Computed values

At the r2SCAN level, Al1 P1 (#136) (-1.5% uniaxial strain along [001]) (remark: without LO-TO splitting) shows a highest-frequency Γ mode without LO–TO splitting of 473 cm⁻¹.
According to r2SCAN, Ag2 As2 La1 Sr1 (#164) has a density of states within about 0.2 eV of the Fermi energy of 0.355 states/eV per atom, a polarization-averaged intraband plasma energy of 2.568 eV, an ab-plane unscreened plasma frequency of 3.005 eV, a Drude plasma frequency for light polarized along c of 1.312 eV, a direction-averaged ρλ of 31.57 10⁻¹⁶ Ω m² and an in-plane ρλ product of 23.60 10⁻¹⁶ Ω m².
At the HSE06 level, Mg2Cd4ZnTe7 (R3m) shows a computed bandgap of 1.8 eV.
According to PBEsol, C6 Ta5 V1 (#164) has a minimum optical phonon frequency ω_min at the Γ point (imaginary modes negative) of 80.24 cm⁻¹.
At the r2SCAN level, In1 Pt2 Zn1 (#25) (on the lattice of MgPt2In) shows a density of states within about 0.2 eV of the Fermi energy of 0.272 states/eV per atom and a Fermi-surface average of v_F of 10.89 10⁵ m/s.
According to PET-MAD-S 1.6 (machine-learned potential), Cd2 Hg1 Mg1 Se4 (#121) (+1.2% biaxial strain in the (001) plane) has an elastic strain energy of 1.080 meV atom⁻¹ and an average in-plane stress (σ_xx + σ_yy)/2 (tensile > 0) of 0.501 GPa.
At the PBEsol level, Al2 Ga3 N5 (#119) (at 4 GPa) (remark: without LO-TO splitting) shows a highest-frequency Γ mode without LO–TO splitting of 794 cm⁻¹.
According to rVV10, Cd1 Pb1 Te2 (#156) has a mean atomic volume of 36 Å³/atom.
At the SCAN+rVV10 level, S2 Sb1 (#12) (-1% biaxial strain in the (001) plane) shows an elastic strain energy of 1.908 meV atom⁻¹ and an average in-plane stress (σ_xx + σ_yy)/2 (tensile > 0) of -1.035 GPa.
At the LDA (VWN) level, Au3 Rh1 (#221) (remark: doubtful) shows a density of states within about 0.2 eV of the Fermi energy of 0.942 states/eV per atom.
At the HSE06 level, O8 Si1 Sn6 (#216) (+2.25% shear strain between [110] and [001]) shows a computed min. direct gap of 2.709 eV.
At the GFN1-xTB (tight binding) level, Pb4SnTe5 (I4/mmm) shows a mean atomic volume of 29 Å³/atom.
According to PBEsol, CuAu5Ga2 (I4/mmm) has an E_form of -0.1 eV/atom.
According to r²SCAN+rVV10, 3R-MoSe2 (+2.4% biaxial strain in the (0001) plane) has a mean atomic volume of 21 Å³/atom.
According to LDA, Ag2 Sr1 Te2 (#139) has a mean atomic volume of 25 Å³/atom.
According to rVV10, Hg2SeS (C2/m) has a computed min. direct gap of 0.303 eV.